{"formula": "CsCl-type RhIn", "sg": "Pm-3m", "case": "-3% biaxial strain in the (001) plane", "xc": "r2SCAN meta-GGA", "lowest optical-branch frequency at the BZ center (negative for an imaginary mode) [1/cm]": 169.9}
{"formula": "Al2CuSc", "sg": "P4/mmm", "xc": "HSE06 hybrid DFT", "lowest optical-branch frequency at the BZ center (negative for an imaginary mode) [1/cm]": 115.4}
{"formula": "Hf2NbS12V5", "sg": "P1", "case": "+2.4% isotropic strain within the (001) plane", "xc": "r2SCAN meta-GGA", "lowest optical-branch frequency at the BZ center (negative for an imaginary mode) [1/cm]": 65.51}
{"formula": "Sn5Si3", "sg": "Cm", "xc": "r2SCAN meta-GGA", "lowest optical-branch frequency at the BZ center (negative for an imaginary mode) [1/cm]": 42.71}
{"formula": "Al4Ca3Sn2", "sg": "P-62m", "xc": "DFT (PBEsol)", "lowest optical-branch frequency at the BZ center (negative for an imaginary mode) [1/cm]": 100.1, "phonon-induced electrical resistivity parallel to the basal plane at 300 K [μΩ·cm]": 33.57, "300 K lattice-scattering resistivity along c [μΩ·cm]": 17.71, "EPC constant λ": 0.403, "electron mean free path at 300 K [nm]": 8.588}
{"formula": "CHfNi", "sg": "P-62m", "xc": "DFT (PBEsol)", "lowest optical-branch frequency at the BZ center (negative for an imaginary mode) [1/cm]": 134.2}
{"formula": "ordered Ga0.6Al0.4N", "sg": "I-4m2", "case": "at a pressure of 2 GPa", "xc": "r2SCAN meta-GGA", "lowest optical-branch frequency at the BZ center (negative for an imaginary mode) [1/cm]": 141.3, "lattice thermal conductivity at 300 K, averaged over x, y and z [W/mK]": 112.0, "κL perpendicular to c at 300 K [W/mK]": 134.1, "mean κ_lat of the monoisotopic crystal at T = 300 K [W/mK]": 123.4, "measured": "Ga0.6Al0.4N (alloy, P63mc): thermal conductivity = 25 W/(m K) (300 K, 0.7 um thick HVPE film on sapphire, 3-omega)"}
{"formula": "CaB2SiS6", "sg": "P1", "xc": "MACE-MPA-0 (machine-learned potential)", "lowest optical-branch frequency at the BZ center (negative for an imaginary mode) [1/cm]": 64.69}
{"formula": "AgTlGeF6", "sg": "P312", "case": "-4.5% biaxial strain in the (0001) plane", "xc": "DFT (PBEsol)", "lowest optical-branch frequency at the BZ center (negative for an imaginary mode) [1/cm]": -49.95, "mean electronic dielectric constant ε∞": 2.510, "n_avg (long-wavelength limit, mean over directions)": 1.584, "signed birefringence (nε − nω)": -0.004}
{"formula": "CsI3Rb2", "sg": "P-3m1", "xc": "PET-OMAD-S (machine-learned potential)", "lowest optical-branch frequency at the BZ center (negative for an imaginary mode) [1/cm]": 33.67}
{"formula": "In2N4ScY", "sg": "P4mm", "xc": "DFT (PBEsol)", "lowest optical-branch frequency at the BZ center (negative for an imaginary mode) [1/cm]": 86.54}
{"formula": "O", "sg": "Cmcm", "xc": "rev-vdW-DF2", "lowest optical-branch frequency at the BZ center (negative for an imaginary mode) [1/cm]": 99.25}
{"formula": "B2NP", "sg": "I-42d", "case": "-1% uniaxial strain along [100]", "xc": "DFT (PBEsol)", "lowest optical-branch frequency at the BZ center (negative for an imaginary mode) [1/cm]": 391.0, "lattice thermal conductivity at 300 K, averaged over x, y and z [W/mK]": 228.1, "κL perpendicular to c at 300 K [W/mK]": 236.6, "κL along the c axis at 300 K [W/mK]": 211.2, "mean κ_lat of the monoisotopic crystal at T = 300 K [W/mK]": 245.4}
{"formula": "B5N3PAs", "sg": "Imm2", "xc": "PET-OMAD-S (machine-learned potential)", "lowest optical-branch frequency at the BZ center (negative for an imaginary mode) [1/cm]": 157.5, "lattice thermal conductivity at 300 K, averaged over x, y and z [W/mK]": 91.13, "mean κ_lat of the monoisotopic crystal at T = 300 K [W/mK]": 96.71}
{"formula": "Cu3O6ScY2", "sg": "C2/m", "xc": "r2SCAN meta-GGA", "lowest optical-branch frequency at the BZ center (negative for an imaginary mode) [1/cm]": 41.86, "mean electronic dielectric constant ε∞": 4.913, "n_avg (long-wavelength limit, mean over directions)": 2.217}
{"formula": "BGa4P5", "sg": "R3m", "xc": "PET-OMAD-S (machine-learned potential)", "lowest optical-branch frequency at the BZ center (negative for an imaginary mode) [1/cm]": 57.68}
{"formula": "KNa2OPS3", "sg": "Cm", "xc": "SevenNet-l3i5 (machine-learned potential)", "lowest optical-branch frequency at the BZ center (negative for an imaginary mode) [1/cm]": 69.85}
{"formula": "NaLaVO4", "sg": "P4/nmm", "case": "-2.25% uniaxial strain along [001], other dimensions held", "xc": "DFT (PBEsol)", "remark": "not the ground state; doubtful", "lowest optical-branch frequency at the BZ center (negative for an imaginary mode) [1/cm]": 70.74}
{"formula": "BaRhSiO6", "sg": "P312", "xc": "DFT (PBEsol)", "remark": "doubtful", "lowest optical-branch frequency at the BZ center (negative for an imaginary mode) [1/cm]": 89.23}
{"formula": "Au4GaHg3Mg4", "sg": "P-43m", "xc": "MACE-MPA-0 (machine-learned potential)", "lowest optical-branch frequency at the BZ center (negative for an imaginary mode) [1/cm]": 33.61}
{"formula": "CaZnGe", "sg": "F-43m", "xc": "HSE12", "lowest optical-branch frequency at the BZ center (negative for an imaginary mode) [1/cm]": 172.3}
{"formula": "C5Si3", "sg": "Amm2", "xc": "r2SCAN meta-GGA", "lowest optical-branch frequency at the BZ center (negative for an imaginary mode) [1/cm]": -48.50}
{"formula": "Te", "sg": "P3121", "xc": "PET-OMat-S (machine-learned potential)", "lowest optical-branch frequency at the BZ center (negative for an imaginary mode) [1/cm]": 77.76}
{"formula": "PbSe2", "sg": "I4/mcm", "case": "-0.75% isotropic strain within the (001) plane", "xc": "GFN1-xTB (tight binding)", "lowest optical-branch frequency at the BZ center (negative for an imaginary mode) [1/cm]": 24.54}